FE PbZr$_{0.5}$Ti$_{0.5}$O$_3$ (tetragonal, P4mm, (001) orientation) between the O-terminated (101) faces of two RuO$_2$ electrodes shorted together, 11 cation planes thick, ending in (Zr,Ti)O2, ordered alloy, rutile RuO2 strained to fit the film, abrupt single-domain model
functional: LDA on r2SCAN+rVV10 geometries
remark: not checked against measurements; the electrode is strained by up to 5.5%; an electrode reconstructed; sensitive to spin
normal component of the electric field within the film (negative if directed against the polarisation): -5.0 MV/cm